{"formula": "Cd1 Cr2 Se4", "sg": "I4₁/amd", "case": "Al atom occupying a Cd lattice site (Al_Cd), sublattice concentration 1/4", "xc": "r2SCAN", "remark": "doubtful: the moment doesn't fit the electron count, so bands are partly filled on this k-mesh", "cell spin magnetic moment [Bohr magnetons]": 24.89, "maximum site-projected spin moment [Bohr magnetons]": 3.264}
{"formula": "ordered In₀.₅Ga₁.₅O₃", "sg": "R3", "case": "neutral Ga-site vacancy (V_Ga) (site 1 of 3), relative to the pure elements, supercell of 40 atoms", "xc": "SevenNet-l3i5 (machine-learned potential)", "E_form [eV]": 8.69}
{"formula": "Al2 As2 In1 P1 (100)", "sg": "I-4m2", "case": "8.1 Å thick film", "xc": "PBEsol", "electron affinity χ [eV]": 4.26}
{"formula": "HfZrCN", "sg": "P3m1", "case": "S substituting for N, 1 in 9", "xc": "PBE", "remark": "doubtful: it includes the strain energy of another functional's geometry", "substitutional energy [eV]": 1.42}
{"formula": "CuAsS", "case": "(001) film, about 11 Å thick, with Ag for the outermost As", "xc": "PBEsol", "remark": "doubtful", "electronic density of states near the Fermi level (within about 0.2 eV) [states/eV per atom]": 0.093}
{"formula": "ordered Rb₀.₅Na₀.₅F (110)", "sg": "P4/mmm", "case": "13.2 Å thick film", "xc": "r2SCAN", "mean distance to the closest neighbouring atom [Å]": 2.473, "separation of the film's two opposite outermost atomic planes [Å]": 10.91, "separation of the closest pair of atoms [Å]": 2.237}
{"formula": "NbWS2Te2", "sg": "P-6m2", "case": "In substituting for W, 1 in 4", "xc": "LAK", "remark": "doubtful: it includes the strain energy of another functional's geometry", "substitutional energy [eV]": 2.28}
{"formula": "Fe1 Pd1 (10-10)", "sg": "P6₃/mmc", "case": "4.6 Å thick film", "xc": "MACE-MPA-0 (machine-learned potential)", "E_surf [J m-2]": 1.44}
{"formula": "SnSSe", "sg": "C2/m", "xc": "PBE+D3(BJ)", "lattice constant a [Å]": 13.46, "cell parameter along the b axis [Å]": 3.753, "lattice constant c [Å]": 6.481, "crystal density [g/cm^3]": 5.303, "mean distance to the closest neighbouring atom [Å]": 2.625, "β (conventional cell) [degrees]": 118.5}
{"formula": "Sc3In2N5", "sg": "C2/m", "case": "(100) surface, 14.0 Å film", "xc": "rev-vdW-DF2", "electron affinity χ [eV]": 3.92}
{"formula": "N1 Ta1 (11-20)", "sg": "P-6m2", "case": "4.4 Å thick film", "xc": "LDA", "work function Φ [eV]": 4.37, "experiment": "N1 Ta1 (phase not stated): work function 4.3 eV (film, approximate, gate metal)"}
{"formula": "Al1 Ga2 Sb3", "sg": "Cm", "case": "neutral Sb-site vacancy (V_Sb) (next to 1 Al and 3 Ga), 30-atom supercell", "xc": "PBEsol+D3", "theoretical energy gap between occupied and unoccupied states [eV]": 0.000}
{"formula": "Al1 N1 O4", "sg": "P2₁", "xc": "PBEsol", "separation of the closest pair of atoms [Å]": 1.352}
{"formula": "anti-CdI2-type Ti₂O (10-10)", "case": "10.3 Å thick film", "xc": "PBE", "E_surf [J m-2]": 2.60}
{"formula": "cubic spinel ZnIn₂O₄", "xc": "PBEsol", "remark": "doubtful: two programs disagree under PBEsol", "hole effective mass m_h* harmonically averaged over directions [m_e]": 1.593}
{"formula": "Ag1 In1 (11-20)", "sg": "P-6m2", "case": "6.5 Å thick film", "xc": "PBE", "mean distance to the closest neighbouring atom [Å]": 2.835, "separation of the film's two opposite outermost atomic planes [Å]": 5.091, "separation of the closest pair of atoms [Å]": 2.808}
{"formula": "Ge1 O4 Sn2 Zn1", "sg": "Pm", "case": "nanosheet, 1 ML", "xc": "r2SCAN+rVV10", "theoretical lowest direct band-gap energy E_dir [eV]": 2.736}
{"formula": "Ge3 Si8 Sn1", "sg": "Cm", "xc": "PBEsol", "remark": "doubtful: the gap is so narrow that the bands may be crossed or inverted", "theoretical energy band gap [eV]": 0.10}
{"formula": "ordered Ti₀.₅Zr₀.₅Si₂", "sg": "Pm", "xc": "r2SCAN", "crystal density [g/cm^3]": 4.494, "mean distance to the closest neighbouring atom [Å]": 2.530, "average nearest-neighbor distance around Zr (CN = 10) [Å]": 2.807}
{"formula": "In3Al3P3Sb2As", "sg": "P31m", "case": "(10-10) surface, 6.3 Å film", "xc": "B3LYP", "theoretical lowest direct band-gap energy E_dir [eV]": 1.982}
{"formula": "C1 Li1 (100)", "sg": "Immm", "case": "5.4 Å thick film", "xc": "PBE", "E_surf [J m-2]": 0.49}
{"formula": "Ag1 Na3 S1 Sb4 Se7", "sg": "Cm", "xc": "PW91", "remark": "doubtful: it includes the strain energy of another functional's geometry", "mixing energy relative to Ag₄Sb₄Se₇S and Na₄Sb₄Se₇S in the R3m structure [meV atom⁻¹]": 1.793}
{"formula": "Ga2SeS", "sg": "P3m1", "case": "sheet, 2 layers", "xc": "HSE06@PBE", "remark": "doubtful", "ionisation energy [eV]": 6.40}
{"formula": "Al4 Ta1 Ti1", "sg": "Amm2", "xc": "TPSS", "electronic density of states near the Fermi level (within about 0.4 eV) [states/eV per atom]": 0.426}